Computed values

compound  case  method  remark  r(F_ads–Si_surf) [angstrom]  height z (z = 0 at the top heavy atom of the adsorbate-free surface) [angstrom]
clean β-Si₃N₄(0001) surface  F atom (bonded to Si of the surface) of reacted SiF4 (split into F3Si (on N and Si) and F (on Si)), adsorption density 0.67 nm⁻²  r²SCAN+rVV10  the surface is metastable, as it has a lower form; other products may be lower  1.57  1.1